{"compound": "Sr-Ag-Al compound SrAg2Al2", "space_group": "I4/mmm, tetragonal", "method": "r2SCAN meta-GGA", "density of states within about 0.2 eV of the Fermi level [states/eV per atom]": 0.456}
{"compound": "Ru2PtCuAl2", "space_group": "Cmmm", "system": "(010) surface, 12.6 Å film", "method": "WC", "density of states within about 0.2 eV of the Fermi level [states/eV per atom]": 0.904}
{"compound": "Ti-Mo-Al compound TiMoAl4", "system": "thin (001)-oriented layer, thickness ≈ 12 Å, indexed as {001} in the underlying tetragonal cell, Nb substituted for the outermost Ti", "method": "HSE06 hybrid DFT", "density of states within about 0.2 eV of the Fermi level [states/eV per atom]": 0.427}
{"compound": "Zr-Co compound Zr4Co", "space_group": "Ibam, orthorhombic", "system": "(110) slab, film thickness 10.9 Å", "method": "HSE12s", "density of states within about 0.2 eV of the Fermi level [states/eV per atom]": 0.786}
{"compound": "Hf3Zr2Ti2N7", "space_group": "C2/m", "system": "(100) surface, 9.8 Å film", "method": "r2SCAN+SOC", "density of states within about 0.2 eV of the Fermi level [states/eV per atom]": 0.379}
{"compound": "Mg-Rh-Au compound Mg2RhAu", "space_group": "P4/mmm, tetragonal", "system": "(110) slab, film thickness 13.7 Å", "method": "MS-B86bl", "density of states within about 0.2 eV of the Fermi level [states/eV per atom]": 0.343}
{"compound": "Co-Pt-Ni compound Co4Pt4Ni", "space_group": "I4/mmm, tetragonal", "system": "(100) slab, film thickness 7.9 Å", "method": "DFT-LDA", "density of states within about 0.2 eV of the Fermi level [states/eV per atom]": 1.292, "spin polarisation near the Fermi level [%]": -44.15, "largest spin moment on one atom [μB]": 1.935}
{"compound": "VIr2Zn", "space_group": "P4/mmm", "method": "r2SCAN+SOC", "density of states within about 0.2 eV of the Fermi level [states/eV per atom]": 0.755, "mean Fermi velocity [10⁵ m/s]": 4.549}
{"compound": "La-Rh-In compound LaRh4In6", "space_group": "I-42m, tetragonal", "system": "(001) slab, film thickness 14.9 Å", "method": "HSE06 hybrid DFT", "density of states within about 0.2 eV of the Fermi level [states/eV per atom]": 0.400}
{"compound": "LaGa4Al", "space_group": "Cmcm", "system": "(110) surface, 4.3 Å film", "method": "r2SCAN meta-GGA", "density of states within about 0.2 eV of the Fermi level [states/eV per atom]": 0.437}
{"compound": "LuCo2Ge2", "space_group": "I4/mmm", "system": "(100) surface, 5.8 Å film", "method": "HISS", "density of states within about 0.2 eV of the Fermi level [states/eV per atom]": 0.415}
{"compound": "LaRh2Si2N", "space_group": "I4/mmm", "system": "(100) surface, 6.0 Å film", "method": "HSE12s", "density of states within about 0.2 eV of the Fermi level [states/eV per atom]": 0.391}
{"compound": "Ag-Sn compound Ag2Sn", "space_group": "I4/mmm, tetragonal", "system": "(100) slab, film thickness 3.6 Å", "method": "HSE06 hybrid DFT", "remark": "doubtful", "density of states within about 0.2 eV of the Fermi level [states/eV per atom]": 0.527}
{"compound": "Ti-Ta-Nb-Rh compound TiTaNbRh", "space_group": "P4mm, tetragonal", "system": "(110) slab, film thickness 6.7 Å", "method": "r2SCAN meta-GGA", "density of states within about 0.2 eV of the Fermi level [states/eV per atom]": 1.298}
{"compound": "Mn-Pt-Ni compound MnPt4Ni5", "space_group": "P4/m, tetragonal", "system": "(110) slab, film thickness 8.4 Å", "method": "HSE06 hybrid DFT", "density of states within about 0.2 eV of the Fermi level [states/eV per atom]": 0.279}
{"compound": "CaZrP (calcium zirconium phosphide)", "space_group": "P4/nmm, tetragonal", "system": "(100) slab, film thickness 18.5 Å", "method": "MGGAC", "density of states within about 0.2 eV of the Fermi level [states/eV per atom]": 0.469}
{"compound": "TiZn6", "space_group": "R-3m", "system": "(0001) surface, 13.8 Å film", "method": "BEEF-vdW", "density of states within about 0.2 eV of the Fermi level [states/eV per atom]": 0.506}
{"compound": "Pt6Cu5Sb", "system": "(001) film, about 12 Å thick (on the ordered crystal's own axes), with Ag for the outermost Cu", "method": "HSE12", "density of states within about 0.2 eV of the Fermi level [states/eV per atom]": 0.269}
{"compound": "Nb-Ru-Fe compound NbRu2Fe", "space_group": "P4/mmm, tetragonal", "system": "(110) slab, film thickness 11.0 Å", "method": "LDA (VWN)", "density of states within about 0.2 eV of the Fermi level [states/eV per atom]": 1.015, "spin polarisation near the Fermi level [%]": -9.42, "largest spin moment on one atom [μB]": 2.913}
{"compound": "Ba-Cd compound BaCd2", "space_group": "Imma, orthorhombic", "system": "(110) slab, film thickness 4.4 Å", "method": "GGA-PBEsol", "remark": "doubtful", "density of states within about 0.2 eV of the Fermi level [states/eV per atom]": 0.504}
{"compound": "NbNiTe5", "space_group": "Cmcm", "system": "sheet, 2 layers", "method": "rVV10", "remark": "doubtful", "density of states within about 0.2 eV of the Fermi level [states/eV per atom]": 0.306}
{"compound": "Ag-Cu compound Ag7Cu2", "space_group": "C2/m, monoclinic", "method": "BEEF-vdW", "density of states within about 0.2 eV of the Fermi level [states/eV per atom]": 0.267}
{"compound": "Zr6N5", "space_group": "C2/m", "system": "(110) surface, 9.3 Å film", "method": "TASK", "density of states within about 0.2 eV of the Fermi level [states/eV per atom]": 0.390}
{"compound": "CaPtGa2", "system": "(010) film, about 10 Å thick, with Sr for the outermost Ca", "method": "HISS", "density of states within about 0.2 eV of the Fermi level [states/eV per atom]": 0.345}
{"compound": "TiCoPtGa", "space_group": "I-4m2", "system": "(100) surface, 9.6 Å film", "method": "r2SCAN meta-GGA", "density of states within about 0.2 eV of the Fermi level [states/eV per atom]": 0.650}
{"compound": "L11-ordered CuAu", "method": "HSE06 hybrid DFT", "density of states within about 0.2 eV of the Fermi level [states/eV per atom]": 0.242, "mean Fermi velocity [10⁵ m/s]": 13.83}
{"compound": "Sr2N2F", "space_group": "C2/c, monoclinic", "method": "SG4", "density of states within about 0.2 eV of the Fermi level [states/eV per atom]": 0.338}
{"compound": "CuTiGe", "space_group": "I4/mmm", "system": "(100) surface, 10.8 Å film", "method": "r2SCAN meta-GGA", "density of states within about 0.2 eV of the Fermi level [states/eV per atom]": 0.550}
{"compound": "FeCoNi3", "space_group": "I4mm", "system": "(100) surface, 4.9 Å film", "method": "GGA-PBEsol", "density of states within about 0.2 eV of the Fermi level [states/eV per atom]": 1.530, "spin polarisation near the Fermi level [%]": -76.45, "largest spin moment on one atom [μB]": 2.865}
{"compound": "HfV3In2C2 (hafnium vanadium indium carbide)", "space_group": "P3m1, trigonal", "system": "(11-20) slab, film thickness 7.6 Å", "method": "HISS", "density of states within about 0.2 eV of the Fermi level [states/eV per atom]": 0.322}
{"compound": "WSi2C3", "space_group": "Imm2, orthorhombic", "method": "EV93", "density of states within about 0.2 eV of the Fermi level [states/eV per atom]": 0.427}
{"compound": "Au4In2SnSb", "space_group": "I4/mmm", "system": "(100) surface, 14.0 Å film", "method": "HSE06 hybrid DFT", "remark": "doubtful", "density of states within about 0.2 eV of the Fermi level [states/eV per atom]": 0.404}